DFT results

When an Ag substitutional on Sb (Ag_Sb) in orthorhombic diantimony trisulfide (4c Wyckoff site, 6 S neighbors, mean distance 2.84 Å) is calculated with DD-RSH-CAM, the closest silver–sulfur distance, charge state +2 is 2.42 angstrom, the displacement of Ag from the lattice site in charge state +2 is 0.93 angstrom, the closest silver–sulfur distance, charge state +1 is 2.51 angstrom, the displacement of Ag from the lattice site in charge state +1 is 0.72 angstrom, the closest silver–sulfur distance, charge state 0 is 2.64 angstrom and the displacement of Ag from the lattice site in charge state 0 is 0.93 angstrom.